PBEsol on HSE06 geometries run on β-Ga2O3, Li substituting for Ga (LiGa), charge +1, spin 3/2, on the Ga site with 4 O at a mean 1.84 Å, about Cs symmetry, nucleus: Ga with 6 O at 1.93 to 2.06 Å, 4.39 Å from the atom with the most spin, mean of 2 alike (remark: the ground state is unsure; the sign means little, as η is near 1) finished: C_Q(⁶⁹Ga) = 10.5 MHz